Simulation summary

clean Rh(111) surface, reaction [C4H9S]* + Ru(EtCp)2 → EtCp* + [C4H9S]Ru(EtCp) (Ru(EtCp)2 = bis(ethylcyclopentadienyl)ruthenium) at a full inhibitor layer of butanethiol (bound by BuSH → C4H9S* + ½ H2; 7.0 per nm²), cell footprint 0.99 nm²; r2SCAN+rVV10 (remark: not checked against measurements; a structure isn't fully relaxed; a surface atom is drawn up, over an unknown barrier; an inhibitor lifts off the surface, over an unknown barrier; from a constrained structure, not a true saddle; r2SCAN+rVV10's magnetism here may be an artefact); transition-state energy relative to the separated reactants 4.79 eV; activation barrier from the adsorbed state 5.40 eV
clean Ru(0001) surface, reaction [C3H4F3S]* + Ru(EtCp)2 → EtCp* + [C3H4F3S]Ru(EtCp) (Ru(EtCp)2 = bis(ethylcyclopentadienyl)ruthenium) at a full inhibitor layer of CF3C2H4SH (bound by CF3C2H4SH → C3H4SF3* + ½ H2; 5.7 per nm²), cell footprint 1.57 nm²; r2SCAN+rVV10 (remark: not checked against measurements; an inhibitor lifts off the surface, over an unknown barrier; includes a rearrangement of the surface; its electronic state is in doubt; the top may be a constrained point on the way into the layer); transition-state energy relative to the separated reactants 6.62 eV
pristine (100) surface of TiN, reaction [C4H3S]* + Mo(CO)6 → [C4H3S]Mo(CO)5* + CO at a full inhibitor layer of thiophene (bound by thiophene → C4H3S* + ½ H2; 3.9 per nm²), less one molecule per cell,, cell footprint 1.78 nm²; optB88-vdW//r2SCAN+rVV10 (remark: not checked against measurements; from a constrained structure, not a true saddle); transition-state energy relative to the separated reactants 0.72 eV; activation barrier from the adsorbed state 1.85 eV
amorphous SiO₂ with 4.1 OH/nm², reaction O-H* + Hf(NMe2)4 → O-Hf(NMe2)3* + HNMe2 (Hf(NMe2)4 = tetrakis(dimethylamido)hafnium) at a full inhibitor layer of (dimethylamino)dimethyl(octyl)silane (bound by SiMe2(nOct)(NMe2) + H* → SiC10H23* + C2H7N; 2.8 per nm²), cell footprint 1.45 nm²; r2SCAN+rVV10 (remark: not checked against measurements; a higher saddle may lie on the way; an unconfirmed saddle; one patch of a glass that a learned potential made; the slab has a lower form); transition-state energy relative to the separated reactants 1.69 eV; activation barrier from the adsorbed state 2.71 eV
clean Cu(111) surface, reaction C6H5S* + H2 → PhSH + H* at a full inhibitor layer of benzenethiol (bound by PhSH → C6H5S* + ½ H2; 5.4 per nm²), cell footprint 1.48 nm²; rev-vdW-DF2//r2SCAN+rVV10 (remark: r2SCAN+rVV10 missed its lab check on layers' densities and losses; a higher saddle may lie on the way); transition-state energy relative to the separated reactants 0.99 eV; largest Ea from a path minimum 0.61 eV
clean W(110) surface, reaction [C6H6N]* + Si(OH)(OtBu)3 → OH* + [C6H6N]Si(OtBu)3* (Si(OH)(OtBu)3 = tris(tert-butoxy)(hydroxy)silane) at a full inhibitor layer of aniline (bound by aniline → C6H6N* + ½ H2; 2.7 per nm²), cell footprint 1.48 nm²; r2SCAN+rVV10 (remark: not checked against measurements; an unconfirmed saddle); transition-state energy relative to the separated reactants 0.37 eV; activation barrier from the adsorbed state 1.50 eV
amorphous HfO₂ with 6.7 OH/nm², reaction Hf(NMe2)4 → HfC8H24N4(H)* (in which the surface's O-H bond parts, with what it took from the surface in brackets; Hf(NMe2)4 = tetrakis(dimethylamido)hafnium) at a full inhibitor layer of benzoic acid (bound by PhCOOH + OH* → C7H5O2* + H2O; 5.0 per nm²), cell footprint 1.19 nm²; optB88-vdW//r2SCAN+rVV10 (remark: not checked against measurements; a surface atom is drawn up, over an unknown barrier; from a constrained structure, not a true saddle; one patch of a glass that a learned potential made); transition-state energy relative to the separated reactants 2.80 eV; activation barrier from the adsorbed state 3.82 eV
clean Mo(110) surface, reaction [C3H4F3S]* + MoO2Cl2 → Cl* + [C3H4F3S]MoO2Cl at a full inhibitor layer of CF3C2H4SH (bound by CF3C2H4SH → C3H4SF3* + ½ H2; 5.9 per nm²), cell footprint 1.54 nm²; r2SCAN+rVV10 (remark: not checked against measurements; the top may be a constrained point on the way into the layer); transition-state energy relative to the separated reactants 2.97 eV
a-Si₃N₄ with 4.3 NH₂/nm² and 4.3 NH/nm², reaction N-H* + Ru(EtCp)2 → N-Ru(EtCp)* + EtCpH (Ru(EtCp)2 = bis(ethylcyclopentadienyl)ruthenium) at a full inhibitor layer of octylphosphonic acid (bound by OctPO3H2 + NH2* → PC8H18O3* + NH3; 4.3 per nm²), less one molecule per cell,, cell footprint 1.16 nm²; optB88-vdW//r2SCAN+rVV10 (remark: not checked against measurements; from a constrained structure, not a true saddle; its edge-sharing tetrahedra may be unusually reactive; one patch of a glass that a learned potential made; the reference layer relaxed to a lower form; the slab has a lower form); transition-state energy relative to the separated reactants 6.04 eV; activation barrier from the adsorbed state 6.89 eV; change in transition-state energy due to the inhibitor (inhibited − uninhibited, most favorable site on each) 4.74 eV